According to PET-OMAD-S (machine-learned potential), Nb2Ta2Hf (space group C2/m, #12) has a bulk modulus of 144 GPa.